Calculations on VO2(ClO2) (P1) (no spin) with r2SCAN+rVV10 yield a heat of formation of -1.3 eV per atom. With DFT (r2SCAN), we obtain for Lu4Nb3O12(AsO4) (C2) a heat of formation of -3.2 eV per atom. With DFT (r2SCAN), we obtain for PbZr(AsO₄)₂ (C2/m) a heat of formation of -2.0 eV per atom. With r2SCAN+rVV10, we obtain for LaThN2Br (P2/m) a heat of formation of -2.1 eV per atom.